r2SCAN meta-GGA predicts that CsLiCa2Re2O10 in P4/nmm (element: O) has an average screening-induced shift of the oxygen 1s level of 1.54 eV.